Simulation summary

| Formula | Space group | Theory | Plasma frequency ω_p [eV] | Root-mean-square Fermi velocity [×10⁵ m/s] | Resistivity–mean free path product (ρλ) [×10⁻¹⁶ Ω m²] | Minimum plasma energy ħω_p [eV] | Largest principal value of ω_p [eV] | Product of bulk resistivity and mean free path (ρ_0λ) along the optimal axis [×10⁻¹⁶ Ω m²] |
|---|---|---|---|---|---|---|---|---|
| hexagonal Mo2GeC | P63/mmc | DFT (r2SCAN) | 5.23 | 5.20 | 9.82 | 5.12 | 5.29 | 9.20 |